[r2SCAN] IrRuO3 [Pm-3m] (remark: doubtful): absorption index k at 193 nm = 1.597
[PBEsol] Be6CdHgTe8 [F-43m, #216]: absorption index k at 193 nm = 2.545, extraordinary minus ordinary refractive index = 0.000
[PBEsol] TlAlW2O8 [P-3m1, #164] (remark: doubtful: two programs disagree under PBEsol): absorption index k at 193 nm = 1.023
[OFR2] ScB3N4 [P-43m, #215], P-42m order (remark: doubtful: a label or description may not fit the structure that was computed): absorption index k at 193 nm = 1.038
[AK13] Fr2KInCl6 [Fm-3m, #225]: absorption index k at 193 nm = 0.000, directionally averaged long-wavelength refractive index = 1.525, extraordinary minus ordinary refractive index = 0.000
[PBEsol] LiSeAsS [Cm]: absorption index k at 193 nm = 1.782
[PBEsol] NbRh2Zn [I4/mmm, #139], +5.4% shear strain between [001] and [110] (remark: doubtful: two programs disagree under PBEsol): absorption index k at 193 nm = 2.372
[PBEsol] lead diphosphate [C2/m, #12]: absorption index k at 193 nm = 0.966
[PBEsol] double perovskite strontium aluminum tantalate [Fm-3m, #225] (remark: doubtful: two programs disagree under PBEsol): absorption index k at 193 nm = 0.565
[PBEsol] InAl3AsSb3 [Amm2]: absorption index k at 193 nm = 2.175
[rev-vdW-DF2] ScGaCl6 [C2, #5]: absorption index k at 193 nm = 1.149
[PBEsol] Cs6TaNbSe8 [P-43m]: absorption index k at 193 nm = 1.353
[r2SCAN] In2AlN2As [P3m1, #156]: absorption index k at 193 nm = 1.593
[PBEsol] Mg2Cd2S3Se [Pmm2, #25]: absorption index k at 193 nm = 1.562
[PBEsol] Al4NPAs2 [P-4m2]: absorption index k at 193 nm = 2.654
[r2SCAN] calcium molybdenum oxide [P4/nbm, #125] (remark: doubtful: two programs disagree under PBEsol): absorption index k at 193 nm = 0.666
[r2SCAN] Sc2MnTeO8 [Cmmm, #65], no spin: absorption index k at 193 nm = 1.218
[PBEsol] BaIrPb [P4/nmm, #129], at 8 GPa (remark: doubtful: two programs disagree under PBEsol): absorption index k at 193 nm = 1.956
[PBEsol] Pb4CdS5 [I4/mmm, #139]: absorption index k at 193 nm = 1.659
[PBEsol] face-centered cubic gold, +1.5% biaxial strain in the (111) plane, other dimensions held: absorption index k at 193 nm = 1.510
[PBEsol] Cs2InH4F [P4/mmm, #123]: absorption index k at 193 nm = 0.806
[PBEsol] Cs2Al2Se3S [Pm, #6]: absorption index k at 193 nm = 1.720
[PBEsol] TlAlPo2 [I4/mcm, #140]: absorption index k at 193 nm = 2.194
[PBEsol] SrGa2PtO6 [R-3]: absorption index k at 193 nm = 1.346